Calculated properties

PBEsol+D3(BJ) gives intermetallic Ag9Al2Sn [P4/mmm, no. 123] a D(E) averaged from about 0.4 eV below to about 0.4 eV above EF of 0.298 states/eV per atom.
r2SCAN meta-GGA gives TlAsTe2 [R-3m, no. 166] a volume per atom of 30.9 Å3/atom.
GGA-PBEsol predicts that neutral Vac_Te (site 2 of 4) in Ge3STe2 [P1, no. 1] (48-atom simulation cell) has a mean outward displacement of first-shell atoms from the defect site of -0.744 angstrom and a maximum change in position of a host atom of 3.316 angstrom.
GGA-PBEsol predicts that neutral Vac_Co (site 2 of 4) in intermetallic Sc3ZrCo8 [R3m, no. 160] (36-atom simulation cell) (remark: doubtful: the cells may be in different spin or electronic states, so their differences needn't come from the stated change) has a D(E) averaged from about 0.4 eV below to about 0.4 eV above EF of 1.266 states/eV per atom.
PET-OMAD-S (machine-learned potential) gives a (100)-oriented surface of CdMg2Se2Te [Cmc2_1, no. 36] (19.6 Å thick) a γ_surf of 0.42 J m⁻².
PBEsol+D3 gives a (11-20)-oriented surface of ordered CdS0.2Se0.6Te0.2 [R3m, no. 160] (4.3 Å thick) an ionisation energy of 5.69 eV.
HISS predicts that a (110)-oriented film of intermetallic TiV2Mo (thickness ≈ 9 Å) has a D(E) averaged from about 0.2 eV below to about 0.2 eV above EF of 0.930 states/eV per atom.
HSE06 hybrid DFT gives CaAsP2 [P-1, no. 2] a volume per atom of 21.5 Å3/atom.
HSE06 hybrid DFT gives FeTi2O5 (iron dititanate) [P-1, no. 2] a theoretical maximum bandgap in the neighbourhood of the Fermi energy of 1.997 eV, a theoretical energy separation between the highest filled and lowest empty states of 1.997 eV and a largest local spin magnetic moment μ_spin of 3.604 μ_B.
GW (G0W0@r²SCAN) predicts that Ga8P2As4BiSb [I-42m, no. 121] has a theoretical band gap of 0.98 eV.
r2SCAN meta-GGA predicts that a (11-20)-oriented surface of ordered MgSe0.5Te0.5 [R-3m, no. 166] (6.0 Å thick) has a γ_surf of 0.76 J m⁻².
HSE06 hybrid DFT predicts that gold chromium gallium sulfide (AuCr4GaS8) [F-43m, no. 216] (remark: not the ground state) has a D(E) averaged from about 0.4 eV below to about 0.4 eV above EF of 0.040 states/eV per atom, a spin polarization around the Fermi energy of 34.25 % and a largest local spin magnetic moment μ_spin of 2.916 μ_B.
GGA-PBEsol predicts that a (11-20)-oriented surface of zirconium molybdenum aluminum nitride (Zr3MoAl2N2) [P3m1, no. 156] (4.8 Å thick) has an E_vac − EF of 3.44 eV.
SevenNet-0 (machine-learned potential) gives a (001)-oriented surface of intermetallic Mg5Pt6Al [Immm, no. 71] (6.2 Å thick) a γ_surf of 1.23 J m⁻².
HISS predicts that cobalt platinum fluoride (CoPtF6) [P-31c, no. 163] has a theoretical maximum bandgap in the neighbourhood of the Fermi energy of 4.899 eV, a theoretical energy separation between the highest filled and lowest empty states of 4.899 eV and a largest local spin magnetic moment μ_spin of 2.757 μ_B.
HSE06 hybrid DFT gives the (001) surface of CaZnO2 [Pnma] (5.3 Å film) a mean nearest-neighbour distance of 1.960 angstrom, a film thickness (nucleus to nucleus) of 4.329 angstrom and a shortest nearest-neighbor distance of 1.851 angstrom.
B1WC predicts that GaAl3AsSb3 [P3m1] (remark: doubtful: the run may have ended in a false, metastable or unconverged electronic or spin state) has a theoretical maximum bandgap in the neighbourhood of the Fermi energy of 0.515 eV and a theoretical energy separation between the highest filled and lowest empty states of 0.515 eV.
HSEsol gives the (11-20) surface of ScTlGeCl6 [P312] (13.4 Å film) a theoretical Eg (direct) of 4.427 eV.
mBEEF predicts that NiAs-type titanium monosulfide has a D(E) averaged from about 0.4 eV below to about 0.4 eV above EF of 0.609 states/eV per atom.
DD-RSH-CAM+SOC predicts that a neutral S vacancy (site 2 of 4) in CdZn5S4Te2 [P3m1] (36-atom cell) has a theoretical maximum bandgap in the neighbourhood of the Fermi energy of 1.024 eV and a theoretical energy separation between the highest filled and lowest empty states of 1.024 eV.
r2SCAN meta-GGA gives the (101) surface of PtAu4Cu5 [P4/mmm] (11.0 Å film) an E_vac − EF of 4.87 eV.
r²SCAN+D3(BJ) predicts that Hf2Zr2SnS10 [C2/m] has an electron effective mass of 0.63 m_e.
vdW-DF2 predicts that N_C (site 2 of 3) in NbSi4C5 [I-4m2, no. 119] (1 out of 25) (remark: doubtful: it includes the strain energy of another functional's geometry) has a substitution energy E_sub of -0.38 eV.
optB88-vdW predicts that the (111) surface of Cs2PoAt6 [Fm-3m] (13.8 Å film) has an ionisation energy of 5.59 eV.